Calculated properties

crystal & symmetry & theory & result \\
\hline
Ca2Pt4InSi3 & P-4m2 & r2SCAN & unscreened plasma frequency 4.52 eV; Fermi-surface rms average of v$_{F}$ 5.73 ×10⁵ m/s; ρ$_{0λ}$ product 14.2 ×10⁻¹⁶ Ω m²; minimum plasma energy ħω_p 2.53 eV; max. plasma freq. 5.24 eV; figure of merit ρλ along the optimal transport axis 10.5 ×10⁻¹⁶ Ω m² \\
monoclinic Bi$_{2}$PtSr$_{2}$ & C2/m & r2SCAN+rVV10 & avg. Bader charge (Sr) 1.36 e; avg. Bader charge (Pt) -1.30 e; avg. Bader charge (Bi) -0.71 e \\
tetragonal Ge$_{2}$Pt$_{7}$Ti & I4/mmm & r2SCAN & ρλ figure of merit along the worst transport axis 27.2 ×10⁻¹⁶ Ω m² \\
tetragonal F$_{7}$Rb$_{3}$W & P4/mbm & r2SCAN+U & c-axis hole mass m$_{h}$,c 6.0 m0 \\
hexagonal FeInO$_{3}$ & - & r2SCAN+U shifted to the HSE06 gap & ordinary-ray index of refraction at a wavelength of 589 nm 2.20; refractive index n in the crystallographic c direction at λ = 589 nm 2.21 \\
tetragonal BiCmV$_{2}$O$_{8}$ & I$\bar{4}$m2 & r2SCAN & abs(m$_{s}$) on Cm (SOC) 6.26 μ_B; total spin magnetic moment with spin-orbit coupling 6.83 μB per formula unit \\
monoclinic N$_{3}$WY & C2/m & r2SCAN shifted to the HSE06 gap & n(589 nm) at 27° from the a axis 2.63; refractive index at 589 nm for light polarized along b 3.20; 589 nm refractive index for polarization 24° off the c-axis 3.27 \\
monoclinic Ni$_{7}$P$_{4}$Zr$_{3}$ & C2/m & r2SCAN & distance between the nearest nickel and phosphorus atoms 2.25 Å; distance between the nearest zirconium and phosphorus atoms 2.70 Å \\
trigonal Au$_{2}$MgZn$_{2}$Zr & P$\bar{3}$m1 & r2SCAN & CIE 1976 lightness 74; CIELAB red-green coordinate a* 2; yellowness (b*) -2; CIE 1976 a,b chroma 3 \\
orthorhombic C$_{5}$H$_{13}$NO & P2$_{1}$2$_{1}$2$_{1}$ & r2SCAN+rVV10 & electron effective mass along b 1.9 m0; electron effective mass along a 3.1 m0; electron effective mass along the c axis 5.8 m0 \\
monoclinic Ca$_{2}$CoO$_{6}$Te & P2$_{1}$/c & r2SCAN+U & electron effective mass 0.55 m0 \\
monoclinic Cl$_{8}$In$_{2}$Sr$_{3}$ & C2/m & r2SCAN+rVV10 & avg. Bader charge (Sr) 1.62 e; avg. Bader charge (In) 0.82 e; avg. Bader charge (Cl) -0.81 e \\
SrMg3Pd2 & P6/mmm & r2SCAN & DOS at the Fermi level 0.40 per eV per atom \\
tetragonal CaGe$_{2}$Rh$_{2}$ & I4/mmm & r2SCAN & atomic volume 17.9 A^3/atom \\
YIrIn4Ga & P4/mmm & r2SCAN & distance between the nearest iridium and indium atoms 2.74 Å; distance between the nearest indium and gallium atoms 3.17 Å; distance between the nearest yttrium and indium atoms 3.17 Å \\
Y4NiPt3 & Pm & r2SCAN & unscreened plasma frequency 3.63 eV; Fermi-surface rms average of v$_{F}$ 4.22 ×10⁵ m/s; ρ$_{0λ}$ product 16.6 ×10⁻¹⁶ Ω m²; minimum plasma energy ħω_p 2.88 eV; max. plasma freq. 4.11 eV; figure of merit ρλ along the optimal transport axis 13.4 ×10⁻¹⁶ Ω m² \\